CsNaMoCl6 (space group P312) was studied in AM05, where its DOS within ~0.2 eV of E_F equals 0.827 states/eV per atom, its spin polarisation in the vicinity of the Fermi level equals 100 % and its maximum local spin moment equals 1.308 Bohr magnetons.